According to HSE06 hybrid DFT, the (11-20) face of trigonal Cd<sub>2</sub>HgSe<sub>2</sub>Te (P3m1) (6.6 Å slab) has a conduction band minimum below the vacuum level of 3.84 eV.
According to r2SCAN+rVV10, a sheet of SnPtSe4 (C2/m) (1 layer) has an effective mass of electrons of 0.44 m₀.
According to MACE-MPA-0 (machine-learned potential), tetragonal Ti<sub>5</sub>CrRh<sub>4</sub> (P4/mmm) has a min. optical phonon freq. at Γ (imag. as negative) of 48.06 cm-1.
According to LAK, monoclinic Ba<sub>2</sub>PbZr<sub>3</sub>O<sub>9</sub> (C2) (remark: doubtful: it includes the strain energy of another functional's geometry) has a mixing energy relative to PbZrO<sub>3</sub> and BaZrO<sub>3</sub> in the Amm2 structure of 4.454 meV atom⁻¹.
According to HSEsol, orthorhombic Ru<sub>5</sub>CoAl<sub>6</sub> (Cmmm) has a N(E) within ~0.4 eV of E<sub>F</sub> of 0.521 states/eV per atom.
According to SevenNet-0 (machine-learned potential), the (100) face of tetragonal Y<sub>5</sub>P<sub>4</sub>S (I4/m) (8.8 Å slab) has a surface energy σ of 0.97 J/m².
According to PET-MAD-S 1.6 (machine-learned potential), monoclinic TiTa<sub>2</sub>Si<sub>5</sub>Ge (C2) has a volume of 14.4 Å³/atom.
At the DFT (PBEsol) level, a (001) film of La3Ni3Ge2 (about 8 Å thick (on the ordered crystal's own axes)) shows a N(E) within ~0.2 eV of E<sub>F</sub> of 0.966 states/eV per atom.
At the DFT (PBEsol) level, the (110) face of monoclinic FeF<sub>2</sub> (iron(II) fluoride) (C2/m) (12.0 Å slab) (remark: not the ground state) shows a mean NN distance of 1.983 angstrom, a separation of the film's two opposite outermost atomic planes of 11.19 angstrom and a min. internuclear distance of 1.884 angstrom.
At the PBEsol+D3 level, the (001) face of monoclinic CsAuTeSe<sub>2</sub> (C2/c) (14.5 Å slab) shows a conduction band minimum below the vacuum level of 3.27 eV.
According to DFT (PBEsol), A15 Mo<sub>3</sub>Pt has an enthalpy of formation of -0.13 eV per atom.
At the r2SCAN meta-GGA level, tetragonal La<sub>3</sub>Si<sub>2</sub>C<sub>2</sub> (I4/mmm) shows a N(E) within ~0.2 eV of E<sub>F</sub> of 0.653 states/eV per atom.